Crystal  Space group  System  Functional  Remark  Result  observed
In2Al4As5P  No. 156  constrained to the Ga2Al4As5P lattice  TASK  -  computed minimum direct energy gap 2.465 eV  -
chalcopyrite MgGeP2  -  +1% (001) biaxial strain  PBEsol+D3  -  computed minimum direct energy gap 1.142 eV  unstrained MgGeP2 (sphalerite, F-43m): band gap 2.0 eV
NaGaPH  P63mc  -  HLE16  -  computed minimum direct energy gap 2.762 eV  -
Rb2K2ZnP2  No. 166  +3.6% strain applied along the [1-100] axis  HSE  -  computed minimum direct energy gap 1.558 eV; elastic strain energy 3.143 meV atom⁻¹; uniaxial stress (+ tensile, − compressive) 0.741 GPa  -
Al3In3N3P2As  No. 1  constrained to the Al3Ga3N3P2As lattice  r²SCAN  doubtful: the gap is so narrow that the bands may be crossed or inverted  computed minimum direct energy gap 0.263 eV  -
Bi2Si3O9  P63/m  at 8 GPa  HSE  -  computed minimum direct energy gap 4.960 eV  -
CH4P2Te  No. 18  under an applied pressure of 0.5 GPa  HSE12s  -  computed minimum direct energy gap 1.415 eV  -
MgAgAlSe3  No. 8  -  mBEEF  -  computed minimum direct energy gap 1.648 eV  -
InGaB2As4  No. 8  -  HSE  -  computed minimum direct energy gap 0.892 eV; median photon energy hν for optical transitions 4.800 eV  -
TlBiSTe  No. 160  -  GGA-PBEsol  -  computed minimum direct energy gap 0.273 eV  -
CdZnTe2  Pna21  -3.6% uniaxial strain along [001]  M05-2X  -  computed minimum direct energy gap 4.388 eV  -
C4H12F4O2Se2Sn2  P-1  -  r2SCAN+D3(BJ)  -  computed minimum direct energy gap 4.224 eV  -